Task: estimate the HSE06 result for an iron interstitial defect (Feᵢ) in zinc blende Si₀.₅Ge₀.₅ (an ordered alloy, charge +1, spin 3/2, about C3v symmetry, nucleus: Si with 4 Ge at 2.40 Å, 4.65 Å from the atom with the most spin, mean of 3 alike).
Answer: N↑ − N↓ in the atom's Voronoi cell 0.006 electrons, PAW-sphere s spin population of the atom 0.001 electrons and l = 1 component of the spin population in the atom's PAW sphere 0.003 electrons

Q: What does rev-vdW-DF2 give for the surface reaction CH₃CH(CH₂)NC(CH₃)NCH(CH₃)CH₃_ads → CH₃CH(CH₃)NC(CH₃)NC(CH₂)CH₃_ads + H_ads on CoSi(100), Co/Si termination (remark: not checked against measurements)?
A: The energy change of the surface reaction, each species adsorbed on its own is -0.07 eV.

Task: estimate the r2SCAN result for a substitutional nitrogen impurity at the oxygen site complexed with a substitutional nitrogen impurity at the oxygen site (NO–NO) in rutile tin dioxide (lowest formation energy configuration for each q) (remark: not checked against measurements).
Answer: relaxation volume for q = -1, E_F at the VBM 5.8 Å^3 and relaxation volume for q = -1, E_F at the CBM -2.8 Å^3

Task: estimate the optB88-vdW//rev-vdW-DF2 result for ring fragment cyclo[CH₂CH₂CH₂CH₂CH] adsorbed on the Si-terminated Mo₃Si(110) facet (remark: the same calculation in rev-vdW-DF2 missed its lab check).
Answer: formation energy w.r.t. CH₄(g) + H₂(g) 3.16 eV

Q: What does PBEsol give for a periodic (110) heterostructure of alternating B1-phase SrO and BaO layers (2 and 2 cation planes in turn, stress-free, space group Pmmn, pseudocubic axes a ≤ b) (remark: not checked against measurements)?
A: The unit cell parameter a is 5.311 Å, the lattice parameter b is 5.311 Å, the c lattice parameter is 5.316 Å, the V/Z is 37.48 Å^3 and the largest absolute difference between a cell angle and 90° is 0.7 degrees.

Task: estimate the PBEsol on HSE06 geometries result for interstitial hafnium (Hfᵢ) in m-hafnia (q = +3, S = 1/2, approximately C1 symmetry).
Answer: total spin population on the Hf atoms 0.70 electrons and total spin population on the O atoms 0.30 electrons

Task: estimate the rev-vdW-DF2 result for CH₂C(O)CHCHCHCH* + O* -> CHCHCHCHC(CH)O* + OH* on Ir (211) (remark: a much lower path may exist).
Answer: transition-state C–H bond length for the bond being broken 1.34 Å, TS H···O distance (bond formation) 1.38 Å, ν_imag of the transition state (magnitude, slab frozen) 1428 cm^-1, transition-state net Bader charge of the adsorbate -1.29 e and ZPE correction to the forward barrier -0.16 eV

Task: estimate the DD-RSH-CAM result for interstitial Ru in hexagonal La2O3 (P-3m1) (remark: a lower state may be missing; a further charge may be stable; this method missed its lab check).
Answer: highest stable charge state 5 e and lower end of the stable charge-state range 0.00 e

Task: estimate the G₀W₀@r²SCAN + r²SCAN relaxation energies result for a substitutional arsenic impurity at the zinc site (AsZn) in wurtzite zinc oxide (remark: an unsure finite-size correction; the host's gap may be too narrow; not converged with the cell's size; not checked against measurements).
Answer: transition level ε(3+/1+) measured from the VBM 1.93 eV

Q: What does r²SCAN-D4//ωB97X-D3(BJ) give for the gas-phase ion-pair formation e⁻ + C6H5Cl → Ph⁺ + Cl⁻ + e⁻ (parent molecule: chlorobenzene) (remark: not checked against measurements)?
A: The minimum energy thermochemically required for the reaction at 0 K is 8.69 eV.

Q: What does r²SCAN+rVV10 with HSE06 band edges give for Sb on Zn's site in ZnTe (F-43m) (in the growth that favours it most, with chemical potentials relative to the elements of 0 eV for Sb and -0.85 eV for Zn) (remark: the defect may not keep this charge in a larger cell; an unsure finite-size correction; not checked against measurements)?
A: The defect formation energy of the +3 charge state for E_F at the valence band edge is 1.08 eV.

Q: What does r2SCAN give for interstitial Cl in NiSi2 (Fm-3m) (remark: not checked against measurements; the real crystal may never be dilute in its defects; a host atom left its site as it relaxed; may depend on the cell's size)?
A: The formation energy relative to the most stable Cl site in the extreme Ni-rich limit, where a native defect has zero formation energy is 2.92 eV, the formation energy relative to the most stable Cl site in the extreme Si-rich limit, where a native defect has zero formation energy is 2.17 eV and the formation energy relative to the most stable Cl site, at the midpoint of the chemical potential range is 2.55 eV.

Q: What does B2GP-PLYP-D3(BJ)//ωB97X-D3(BJ) give for the gas-phase dissociative electron attachment e⁻ + TiCpMe3 → TiMe3⁻ + Cp (remark: not checked against measurements; a ground state's spin is unsure)?
A: The minimum energy thermochemically required for the reaction at 0 K is 3.58 eV.

Q: What does HSE06 on r²SCAN geometries give for an O atom (bonded to 2 In and 1 Zn; to 2 In, 1 Ga and 1 Zn without the defect; 1.69 Å from the defect) at an O vacancy (charge +2; the missing O was bonded to 2 In and 2 Zn; nearest metals Zn at 1.9 Å, In at 2.2 Å, In at 2.3 Å, Zn at 2.5 Å and In at 3.6 Å) in amorphous InGaZnO_x (In/Ga/Zn molar ratio 3/1/2) (remark: such values missed their lab check; a learned potential made the glass)?
A: The NQCC C_Q for ¹⁷O is -1.93 MHz.

Task: estimate the r²SCAN+rVV10 result for O₃ adsorbate on a clean bixbyite Y₂O₃(111) slab (non-dissociative adsorption, θ = 0.52 nm⁻²) (remark: the gap nearly closes, so it's sensitive to the cell and method).
Answer: shortest O-Y bond length between adsorbate and surface 2.44 Å and largest Δr(O–O) upon adsorption 0.145 Å

Q: What does RPBE on rescaled rev-vdW-DF2 geometries give for copper replacing one molybdenum atom 1.2 Å beneath the silicon-terminated (10-11) face of hexagonal MoSi₂ (remark: the same calculation in rev-vdW-DF2 missed its lab check on pure metals)?
A: The ΔE_sub (Cu from Cu(s), Mo to Mo(s)) is 1.93 eV and the segregation energy relative to the equivalent site 4.6 Å below the surface (negative if this site is favored) is -0.77 eV.

Q: What does LDA give for anatase TiO₂ co-doped with 1 Y and 1 Ta on Ti sites per 16 formula units (lowest-energy configuration found, relaxed to zero stress, space group P1, parent anatase axes with a ≤ b, single domain at 0 K and constant strain) (remark: the same calculation in r2SCAN+rVV10 missed its lab check; the cell is polar, so this may be a frozen ferroelectric's response)?
A: The ε_r along a between E = −1 and +1 MV/cm is 68.6, the ΔP_a at E = 1 MV/cm (stiffer polarity) is 5.89 μC/cm2, the a-axis stored energy density U at 1 MV/cm for the stiffer polarity is 2.60 J/cm³, the polarization change ΔP along a under 1 MV/cm applied in the dielectrically softer sense is 6.07 μC/cm2 and the ESD at 1 MV/cm along a (softer bias polarity) is 2.62 J/cm³.

Q: What does LAK on r²SCAN geometries give for an O atom (bonded to 1 In, 2 Ga and 1 Zn; to 1 In and 2 Ga without the defect; 3.43 Å from the defect) at interstitial H (charge +1; as a hydroxyl; nearest metals Zn at 2.5 Å, Zn at 2.7 Å, Ga at 2.8 Å, In at 2.8 Å and In at 2.9 Å) in amorphous InGaZnO_x (In/Ga/Zn molar ratio 2/2/1) (remark: such values missed their lab check; a learned potential made the glass)?
A: The NQCC C_Q for ¹⁷O is 3.23 MHz.

Q: What does r2SCAN give for Moᵢ diffusion in diniobium nitride (Nb₂N) (P-31m, trigonal) (remark: not checked against measurements; a lower, disordered structure isn't counted)?
A: The migration barrier within the (001) plane is 1.33 eV, the E_m (3D) is 1.45 eV and the solution energy at the highest saddle point, relative to bulk Mo is 7.98 eV.

Task: estimate the r2SCAN result for an In atom (bonded to 4 O and 1 H; to 5 O without the defect; 1.94 Å from the defect) at an O vacancy holding one H (charge +1; as H on metal; the missing O was bonded to 2 In and 2 Zn; nearest metals Zn at 2.0 Å, In at 2.1 Å, In at 2.4 Å, Zn at 2.6 Å and Zn at 3.1 Å) in amorphous InGaZnO_x (In/Ga/Zn molar ratio 3/1/1) (remark: not checked against measurements; a learned potential made the glass; without the cell's charged background, about 0.2 eV higher per unit of positive charge; with the core hole its sign may differ).
Answer: In 1s binding energy shift in the initial-state approximation, relative to the In mean in the pristine film 0.34 eV and initial-state ΔBE(In 1s) vs. the same atom without the defect 0.37 eV

Task: estimate the PBE0-D3(BJ)//ωB97X-D3(BJ) result for the gas-phase dissociative electron attachment e⁻ + Hf(NH2)3(NMe2) → Hf(NH2)3 + NMe2⁻ (remark: not checked against measurements).
Answer: minimum energy thermochemically required for the reaction at 0 K 3.47 eV

Task: estimate the ωB97M-V//ωB97X-D3(BJ) result for gaseous GaMe(OH2) (name: aqua(methyl)gallium) (remark: more diffuse functions might bind the anion more; the ion is at best metastable).
Answer: Ga 4p character of the excess-electron orbital in the fragmented anion 96 % and spatial extent (rms radius) of the excess-electron orbital in the fragmented anion 2.7 Å

Task: estimate the ωB97M-V//r²SCAN+rVV10 result for the reaction O-H* + SiHCl3 → O-SiHCl2* + HCl on methylated amorphous SiO₂ as a model for SiOCH, with 2.8 Si–CH₃ nm⁻² and 1.4 OH nm⁻² (in-plane cell area 1.45 nm²) (remark: r2SCAN+rVV10 missed its lab check on barriers; a higher saddle may lie on the way; one patch of a glass that a learned potential made; the slab may have a lower form).
Answer: transition-state energy relative to the adsorbed state 0.97 eV and ΔE_TS (vs. separated reactants) 0.43 eV

Task: estimate the HSE06-D3(BJ)//r²SCAN+rVV10 result for the etch step Cl2(g) → Cl (on a further H) + Cl (on the site's own Si and its neighbour Si), with the surface's Si-Si (the named bond) and Si-H parted, which frees HCl (the first reaction of Cl2 near the Si-Si chain bond of (*Si)(*SiH)SiCl2; once the site has reacted with 1 HCl) on Si(110) surface with each topmost Si atom bonded to one H atom (A_cell = 1.25 nm²) (remark: r2SCAN+rVV10 missed its lab check on barriers; another bond may react more easily).
Answer: ΔE‡ relative to the adsorbed reactants 0.59 eV, transition state energy E_TS referenced to the free reactants 0.33 eV, E_a,rev 1.07 eV and overall reaction barrier, taken as the greatest climb from any state to one after it 0.59 eV